DFT results

formula	symmetry	case	theory	remark	result
In4AsP3	#221	+2% uniaxial strain along [110], other dimensions held	DFT (PBEsol)	-	density of states within about 0.2 eV of the Fermi level 0.580 states/eV per atom; energy relative to the unstrained cell 3.149 meV/atom; uniaxial stress, positive in tension 2.356 GPa
Ta2NbAsN2	#38	-	HSE12s	-	computed band gap 0.00 eV
La3ZnIn2	#123	+1.5% biaxial strain in the (001) plane	r2SCAN meta-GGA	-	lowest optical phonon at the zone centre (negative if imaginary) 58.58 cm⁻¹
copper indium ditelluride	#160	-	r2SCAN meta-GGA	without LO-TO splitting	top optical phonon 192 cm-1
In5P3As2	#44	-	r2SCAN meta-GGA	-	energy of formation -0.38 eV/atom
Mg2ZnCdTe4	#6	+1.2% biaxial strain in the (001) plane	r2SCAN meta-GGA	-	static permittivity 8.9
Li2TeI6	#162	-	r2SCAN+D3(BJ)	-	computed band gap 1.99 eV
Be2Zn3S4Se	#119	+3.6% shear strain between [100] and [001]	GW (G0W0 from r2SCAN)	-	computed band gap 4.15 eV
Al7As3Sb4	#160	-	r2SCAN0+SOC	-	computed smallest direct gap 1.784 eV
Ba2N2H	#15	-	HSE06 hybrid DFT	doubtful: the k-mesh, or the interpolation on it, may be too coarse	density of states within about 0.2 eV of the Fermi level 0.141 states/eV per atom
Cs2HgSe	#225	-	vdW-DF2	-	energy of formation -1.07 eV/atom
PtSBr2	#11	+2% biaxial strain in the (100) plane, other dimensions held	rVV10	-	lowest optical phonon at the zone centre (negative if imaginary) 34.15 cm⁻¹